[vdW-DF2] InAlPSb (P3m1), (11-20) surface, 8.5 Å film: IP = 5.19 eV